Computed values

| Crystal | Case | Theory | Remark | Ground-state spin multiplicity |
|---|---|---|---|---|
| gaseous CoOBr2⁺ | rearranged, cation of: dibromooxocobalt | ωB97M-V//ωB97X-D3(BJ) | - | 5 |
| gaseous RuO2I⁻ | anion of: iododioxoruthenium | ωB97M-V//ωB97X-D3(BJ) | - | 1 |
| gaseous Ru(thd)2(CO)2 | thd: 2,2,6,6-tetramethyl-3,5-heptanedionato | ωB97M-V//PBE0-D3(BJ) | - | 1 |
| gaseous [WBr5]2 | - | ωB97M-V//PBE0-D3(BJ) | a ground state's spin is unsure | 3 |
| gaseous SiOBr⁺ | cation of: bromooxosilicon | ωB97M-V//ωB97X-D3(BJ) | - | 1 |
| gaseous Mo(CO)5(SMe2) | - | ωB97M-V//PBE0-D3(BJ) | - | 1 |
| gaseous Mo(C6H6)(CO)2⁻ | anion of: (benzene)dicarbonylmolybdenum | ωB97M-V//ωB97X-D3(BJ) | - | 2 |
| gaseous Cu(NMe2) | - | ωB97M-V//PBE0-D3(BJ) | - | 1 |
| gaseous AlCl(OSiMe3)⁺ | rearranged, cation of: chloro(trimethylsiloxo)aluminium | ωB97M-V//ωB97X-D3(BJ) | - | 1 |
| gaseous AlH(NEtMe)⁻ | anion of: (ethylmethylamido)hydridoaluminium | ωB97M-V//ωB97X-D3(BJ) | - | 1 |
| gaseous PdCp(NH2)⁺ | cation of: amido(cyclopentadienyl)palladium | ωB97M-V//ωB97X-D3(BJ) | - | 2 |
| gaseous TaCl2Br⁻ | anion of: bromodichlorotantalum | ωB97M-V//ωB97X-D3(BJ) | - | 4 |